Task: estimate the LDA result for As2FeAlO6 in R3m.
Answer: computed widest gap near the Fermi level 0.771 eV and computed gap between filled and empty levels 0.771 eV

Q: What does PBE give for the CuPt-ordered Ga0.5Al0.5As (11-20) surface in R3m (4.1 Å film)?
A: The surface energy is 0.5 J/m2.

Q: What does PBE give for a bismuth-for-germanium substitution (BiGe) in ordered Sn0.5Ge0.5O2 in Pmn2_1 (1 in 4)?
A: The substitution energy is 2.5 eV.

Q: What does PBEsol give for the CoNiCu (11-20) surface in P3m1 (3.7 Å film)?
A: The mean distance to the nearest neighbour is 2.335 Å, the distance between the film's outermost nuclei is 2.445 Å and the shortest distance between two atoms is 2.170 Å.

Task: estimate the LDA result for GaAlNP in P3m1 (remark: doubtful: it includes the strain energy of another functional's geometry).
Answer: formation energy -0.6 eV/atom

Q: What does r2SCAN+rVV10 give for Heusler TiCo2Sn in Fm-3m?
A: The computed band gap is 0.0 eV.

Q: What does PBEsol give for the (10-10) surface of hcp Ru in P63/mmc (14.0 Å film)?
A: The surface energy is 3.5 J/m2.

Q: What does PBEsol give for Si6BiGe5 in P1 (far pair)?
A: The lattice constant a is 5.275 Å, the lattice constant b is 7.729 Å, the lattice constant c is 14.91 Å and the shortest distance between the two Bi atoms is 7.204 Å.